Calculated properties

According to r²SCAN+U, with Eu²⁺ and U = 5 eV, Eu2 Sn1 (P6$_3$/mmc) has a lowest empty 4f level in r2SCAN+U of 8.4 eV and a top of the occupied 4f states (r2SCAN+U) of -1.8 eV. At the r²SCAN+U, with Eu²⁺ and U = 5 eV level, Li2EuSiO4 (P3121) shows a lowest empty 4f level in r2SCAN+U of 13.0 eV and a top of the occupied 4f states (r2SCAN+U) of 2.5 eV.